When bismuth on a silver site at a coherent twin boundary (CTB) on (111) in silver [No. 225] is calculated with r2SCAN (VASP) (remark: this method missed its lab check), the change in fault energy per 1% of sites, estimated for a dilute random solid solution is -1.1 mJ/m².